First-principles data

crystal, symmetry, functional, remark, average volume per atom [Å^3/atom]
NaCu3Hg2Ge2S8, "C2, no. 5", HSE, -, 21.2
ZrPtSSe3, "Pm, no. 6", r2SCAN+D3(BJ), -, 22.4
Cs2SnHg2Te4, "C2/m, no. 12", r²SCAN, -, 38.8
Mg3ZnHf4N8, "C2, no. 5", GGA-PBEsol, doubtful: it relaxed to a cell whose proportions differ from the given one's by over 8%, 13.7